At the r2SCAN level, Ba3Sr3Ca (C2/m) shows a mean Bader charge (Ba) of 0.49 e, a mean Bader charge (Sr) of 0.02 e and a mean Bader charge (Ca) of -1.52 e. At the r2SCAN level, ScTi3S6 (P-1) shows a mean Bader charge (Sc) of 1.84 e, a mean Bader charge (Ti) of 1.72 e and a mean Bader charge (S) of -1.17 e. At the r2SCAN level, ZrRhGe (P-62m) shows a mean Bader charge (Zr) of 1.62 e, a mean Bader charge (Rh) of -0.90 e and a mean Bader charge (Ge) of -0.72 e. At the r2SCAN level, Mg4AuBi (P4/mmm) shows a mean Bader charge (Mg) of 1.48 e, a mean Bader charge (Au) of -3.52 e and a mean Bader charge (Bi) of -2.41 e.